Ga₂NbRh₃ (space group P4/mmm) by PET-OMat-S (machine-learned potential) → lowest optical phonon at the zone centre (negative if imaginary) 89.37 cm⁻¹
NbNi (space group P4/nmm) by PET-OMat-S (machine-learned potential) → elastic constant C44 67.59 GPa, Poisson's ratio (Hill average) 0.384
delafossite CuO₂Y (space group R3̄m), +2% strain along [112̄0], no Poisson relaxation by optB88-vdW → energy relative to the unstrained cell 3.135 meV/atom, uniaxial stress, positive in tension 3.499 GPa
CuHg (space group P6̄m2) by HSE06 hybrid DFT → density of states within about 0.2 eV of the Fermi level 0.246 states/eV per atom
PbSe₂Sn (space group P4/mmm), (001) plane strained biaxially by -0.8% by sX-LDA → energy relative to the unstrained cell 1.846 meV/atom, mean in-plane stress, positive in tension -1.291 GPa
2H-tin(IV) sulfide (space group P3̄m1), under +3.6% shear between [0001] and [112̄0] by HSE06+D3(BJ) → calculated band gap 2.3 eV; vs measured: unstrained SnS2 (hexagonal, P-3m1): band gap = 2.3 eV
K₂P₂SSe₂Te (space group P1) by DFT (PBEsol) → calculated band gap 1.3 eV
Hf2TiNbGe2 (space group P-4m2) by HSE06 hybrid DFT → density of states within about 0.2 eV of the Fermi level 0.394 states/eV per atom
GeSi₅ (space group Cmc2₁) by DFT (PBEsol) → shear modulus (Hill average) 45.55 GPa, Young's modulus (Hill average) 114.4 GPa, Poisson's ratio (Hill average) 0.256, Vickers hardness (empirical estimate) 6.878 GPa, longitudinal speed of sound in a polycrystal 7.196 km/s
AgCuGeHgSe₄ (space group I4̄), (100) plane strained biaxially by +0.5% by DFT (PBEsol) → energy relative to the unstrained cell 0.187 meV/atom, mean in-plane stress, positive in tension 0.255 GPa
Cd₂S₃Te₂Zn₃ (space group Cm) by Stillinger-Weber (force field) → bulk modulus 76 GPa
CGaMo₂ MAX phase by r²SCAN+SOC → density of states within about 0.2 eV of the Fermi level 0.536 states/eV per atom
AsCl₂F (space group Cm) by DFT-LDA (remark: doubtful: it relaxed to a cell whose proportions differ from the given one's by over 8%) → mean electron mass 0.73 m_e
AgLa₂Rh₂ (space group P2/m), (001) plane strained biaxially by +2.4%, remaining dimensions unchanged by DFT (PBEsol) (remark: doubtful: it relaxed to a cell whose proportions differ from the given one's by over 8%; without LO-TO splitting) → top optical phonon 160 cm-1
CuHf₂Ru (space group Fm3̄m), [110] axis strained uniaxially by +1.6% by PET-OMAD-S (machine-learned potential) → volume 17 Å³/atom
N₆Ta₃TiV₂ (space group P6̄) by DFT (PBEsol) → lowest optical phonon at the zone centre (negative if imaginary) 156.7 cm⁻¹, resistivity from phonons at 300 K (in the basal plane) 22.07 μΩ cm, resistivity from phonons at 300 K (along c) 21.39 μΩ cm, electron-phonon coupling constant λ 0.237, electrons' mean free path at 300 K 12.86 nm
AsMnOSc (space group P4/nmm), (001) plane strained biaxially by +1% by HSE06 hybrid DFT (remark: without LO-TO splitting) → top optical phonon 476 cm-1
Al4SbP3 (space group P21) by GFN1-xTB (tight binding) (remark: without LO-TO splitting) → top optical phonon 422 cm-1
CoFeSi₂Sr (space group I4̄m2), (001) plane strained biaxially by +0.75% by PET-OMat-S (machine-learned potential) → volume 17 Å³/atom
Cu₂PtTi (space group P4/mmm) by BLYP → density of states within about 0.2 eV of the Fermi level 1.491 states/eV per atom, mean Fermi velocity 2.136 10⁵ m/s
NSnZr₂ (space group R3m), constrained to the Ti₂SnN lattice by r2SCAN meta-GGA → phonon-limited resistivity at 300 K 10 μΩ cm
SSe₃TiZr (space group P3m1), constrained to the TiMoSSe₃ lattice by SCAN → density of states within about 0.2 eV of the Fermi level 0.169 states/eV per atom
aluminium vanadate (space group F4̄3m) by PET-OMat-S (machine-learned potential) (remark: without LO-TO splitting) → top optical phonon 1010 cm-1
Al₂As₃Ga (space group P3m1), (101̄0) plane strained biaxially by +1% by PET-MAD-S 1.6 (machine-learned potential) → mean lattice thermal conductivity at 300 K 41.35 W/(m K), lattice thermal conductivity across the c axis at 300 K 45.46 W/(m K), lattice thermal conductivity along the c axis at 300 K 33.13 W/(m K), mean lattice thermal conductivity at 300 K with a single isotope of each element 41.92 W/(m K)
BrC₃N (space group P2₁/m), under 2 GPa pressure by rVV10 → volume 16 Å³/atom
HfSSe (space group P3m1), under 1.5 GPa pressure by PET-OMAD-S+D3(BJ) (machine-learned potential) → volume 21 Å³/atom
Al₄IrPd₃ (space group P4/mmm) by MACE-MPA-0 (machine-learned potential) → lowest optical phonon at the zone centre (negative if imaginary) 63.60 cm⁻¹
Ag₃In₂ScTe₆ (space group C2) by SevenNet-0 (machine-learned potential) → volume 35 Å³/atom
Ag3AuTeSe (space group R3), -0.8% biaxial strain in the (0001) plane by HSE06 hybrid DFT (remark: without LO-TO splitting) → top optical phonon 199 cm-1
HfN₂Zr (space group Pmma) by SevenNet-0 (machine-learned potential) → volume 12 Å³/atom
Ag₂Cl₆Ra (space group Immm) by vdW-DF-cx → energy of formation -1.2 eV/atom
KSe₄TeTl (space group Cm), (001) plane strained biaxially by +1.6% by r2SCAN meta-GGA → longest distance from Tl to its first shell of neighbours 3.917 Å, strain normal to the (001) plane -1.216 %